First-principles data

formula & symmetry & method & remark & result \\
\hline
NbWTi4Si2C8 & Pm & r²SCAN & doubtful: the cell and its end members may not have kept one structure & formation energy referenced to the Pm phases of WTi2SiC4 and NbTi2SiC4 -4.774 meV atom⁻¹ \\
tetragonal Ti2PdNi2 & P4/mbm & EAM (force field) & - & C44 75.23 GPa; VRH Poisson's ratio 0.374; longitudinal sound speed in the polycrystalline material 4.865 km/s; polycrystalline shear wave velocity 2.180 km/s; θD from elastic constants 297.5 K \\
trigonal Nb3Mo9S6AsSe17 & P31m & r2SCAN+D3(BJ) & - & N(E) within ~0.4 eV of EF 0.319 states/eV per atom \\
tetragonal NaAg2Cl3 & I4/mmm & MS1 & - & average electron effective mass 0.34 m0 \\